Calculated properties

We ran DD-PBE0 on HSE06 geometries on the H_i-Mg_Ga complex in cubic GaP (charge -1, spin 1/2, about Cs symmetry, nucleus: P with 1 H at 1.55 Å, 3 Ga at 2.34 to 2.49 Å and 1 Mg at 2.49 Å, 2.49 Å from the atom with the most spin) (remark: this charge is never the stable one; the isotropic part lacks core polarization) and found that its A_iso(³¹P) is 487 MHz and its ³¹P dipolar HFC A_dip (A∥ = A_iso + 2A_dip) is -23.3 MHz.

We ran r²SCAN on HSE06 geometries on the H_i-B_In complex in zinc-blende InP (charge 0, spin 1/2, about C3v symmetry, nucleus: P with 1 H at 1.94 Å and 3 In at 2.54 Å, with the most spin) (remark: this charge is never the stable one; the isotropic part lacks core polarization) and found that its A_iso(³¹P) is 510 MHz and its ³¹P dipolar HFC A_dip (A∥ = A_iso + 2A_dip) is 186 MHz.